Simulation summary

Ni$_3$Si (trinickel silicide) (space group Pm$\bar{3}$m, cubic), Br at a vacancy trap on the Ni sublattice, Br coordinated by 11 Ni and 1 Si, one Si displaced from its lattice site onto the Ni sublattice / DFT-r2SCAN / Br Bader charge: -0.40 e / volume of the Br atom's Bader basin: 14.9 Å3